Simulation summary

(101) face of alpha-cristobalite SiO2 carrying 4.9 hydroxyls per square nanometre as single silanols, O atom (in Cl2HO3Si; bonded to O and Si) of the adsorbed product of the step O-SiHCl2* + O3 → O-SiCl2(OOOH)* (earlier: SiHCl3 binds at O-H and loses Cl as HCl), surface coverage 0.61 nm⁻²; HSE06 ΔSCF on r²SCAN+rVV10 geometries (remark: its lab check passed, but had no case like this; the product may have lower forms); O 1s BE (vs. E_vac of the adsorbate-free surface, one-point calibration to experiment): 539.04 eV; O 1s binding energy shift relative to the substrate peak: 1.09 eV
surface-hydroxylated m-HfO2(-111) (2.3 OH_t and 2.3 OH_br per nm²), surface O atom (bonded to 2 Hf, and to C of the adsorbate; 0.7 Å below the adsorbate-free surface's top heavy atom) beside intact adsorbed Co(CO)3(NO), surface coverage 0.76 nm⁻²; r²SCAN ΔSCF on r²SCAN+rVV10 geometries (remark: its lab check passed, but had no case like this; a bond of the surface opens); O 1s BE (vs. E_vac of the adsorbate-free surface, one-point calibration to experiment): 536.77 eV; O 1s binding energy shift relative to the substrate peak: 1.57 eV; O 1s BE shift from the substrate line (initial-state part only): 1.07 eV; final-state relaxation term in BE(O 1s) − BE(substrate O 1s): 0.50 eV
hydroxylated wz-ZnO(0001) (5.6 μ-OH nm⁻²), surface O atom (bonded to H and Zn, and to Si of the adsorbate; donating an H bond to O; 0.6 Å above the adsorbate-free surface's top heavy atom) beside intact adsorbed SiHCl3, surface coverage 0.92 nm⁻²; PBEsol ΔSCF on r²SCAN+rVV10 geometries (remark: its lab check passed, but had no case like this; the slab has an unscreened polarization field; the slab's own field lowers the top's lines by roughly 0.2 eV against the substrate's; at best metastable, as a reacted form is lower; a bond of the surface opens); O 1s BE (vs. E_vac of the adsorbate-free surface, one-point calibration to experiment): 535.16 eV; O 1s binding energy shift relative to the substrate peak: 1.64 eV
hydroxylated α-Al2O3(0001) (15.3 bridging OH/nm²), O atom (in C4FeO4; bonded to C; 3.8 Å above the adsorbate-free surface's top heavy atom; one of 2 alike) of the adsorbed product of the step Fe(CO)5 → Fe(CO)4* + CO, surface coverage 0.73 nm⁻²; r²SCAN ΔSCF on r²SCAN+rVV10 geometries (remark: its lab check passed, but had no case like this; the product may have lower forms; less sure, as electrons probably drifted into a level that the hole pulls down); O 1s BE (vs. E_vac of the adsorbate-free surface, one-point calibration to experiment): 537.44 eV; O 1s binding energy shift relative to the substrate peak: 3.20 eV; final-state relaxation term in BE(O 1s) − BE(substrate O 1s): 0.10 eV